Simulation summary

rigid-ion Morse (force field) predicts that orthorhombic Ba4SrZr5O15 [Cmmm] ((001) plane strained biaxially by +2.25%, remaining dimensions unchanged) has an energy relative to the unstrained cell of 19.53 meV/atom and a mean in-plane stress, positive in tension of 8.812 GPa. MACE-MPA-0 (machine-learned potential) predicts that orthorhombic Mg10AlAs [Amm2] (+1.2% [010] uniaxial strain) has an energy relative to the unstrained cell of 0.255 meV/atom and a uniaxial stress, positive in tension of 0.291 GPa. SevenNet-l3i5 (machine-learned potential) gives orthorhombic TaIr3O8 [Cmmm] (-0.75% [001] uniaxial strain) an energy relative to the unstrained cell of 0.546 meV/atom and a uniaxial stress, positive in tension of -2.029 GPa. PET-OMat-S+D3(BJ) (machine-learned potential) predicts that 1T-HfS2 [P-3m1] (+1.6% biaxial strain in the (0001) plane) has an energy relative to the unstrained cell of 5.621 meV/atom and a mean in-plane stress, positive in tension of 2.596 GPa. DFT (LDA) gives rhombohedral Nb2S2TeSe [R3m] ((0001) plane strained biaxially by +1.5%, remaining dimensions unchanged) (remark: doubtful: it includes the strain energy of another functional's geometry) an energy relative to the unstrained cell of 8.793 meV/atom. PET-OMAD-S (machine-learned potential) gives cubic BaSrHf2O6 [Fm-3m] (+3% (001) biaxial strain) an energy relative to the unstrained cell of 27.23 meV/atom and a mean in-plane stress, positive in tension of 9.712 GPa. DFT-PBEsol predicts that rhombohedral Al2NP [R3m] (+3% (0001) biaxial strain) has an energy relative to the unstrained cell of 16.49 meV/atom and a mean in-plane stress, positive in tension of 6.002 GPa. PET-OMat-S (machine-learned potential) predicts that LiAg [P3m1] (+3% uniaxial strain along [11-20]) has an energy relative to the unstrained cell of 1.257 meV/atom and a uniaxial stress, positive in tension of 0.793 GPa. rev-vdW-DF2 gives monoclinic Mo4SSe3Te4 [Pm] (-2.4% [010] uniaxial strain) an energy relative to the unstrained cell of 6.262 meV/atom and a uniaxial stress, positive in tension of -3.739 GPa. PET-MAD-S 1.6+D3(BJ) (machine-learned potential) gives CrO3 [Ama2] (+0.8% biaxial strain in the (010) plane) an energy relative to the unstrained cell of 0.337 meV/atom and a mean in-plane stress, positive in tension of 0.465 GPa. GFN1-xTB (tight binding) predicts that rhombohedral B7N4P3 [R3m] (-0.75% (0001) biaxial strain) has an energy relative to the unstrained cell of 1.640 meV/atom and a mean in-plane stress, positive in tension of -4.211 GPa. PBE+D3(BJ) gives In2SeS [R3m] (+1.5% uniaxial strain along [0001]) an energy relative to the unstrained cell of 0.514 meV/atom and a uniaxial stress, positive in tension of 0.417 GPa. rev-vdW-DF2 predicts that orthorhombic Pb2InVO6 [Pmm2] ((001) plane strained biaxially by +2%, remaining dimensions unchanged) has an energy relative to the unstrained cell of 7.368 meV/atom and a mean in-plane stress, positive in tension of 4.211 GPa. DFT-PBE gives an ultrathin sheet of TiSnSe4 (in-plane ε_xx = ε_yy = +1.6%) an energy relative to the unstrained cell of 4.948 meV/atom and a mean in-plane stress, positive in tension of 1.075 N/m. DFT-PBEsol predicts that orthorhombic SnPb2S3 [Immm] ((001) plane strained biaxially by +4.5%, remaining dimensions unchanged) has an energy relative to the unstrained cell of 38.43 meV/atom and a mean in-plane stress, positive in tension of 5.049 GPa. PET-OMAD-S (machine-learned potential) predicts that cubic MgLiSn [F-43m] (+3% strain along the [111] axis, no transverse cell relaxation) has an energy relative to the unstrained cell of 2.859 meV/atom and a uniaxial stress, positive in tension of 1.345 GPa.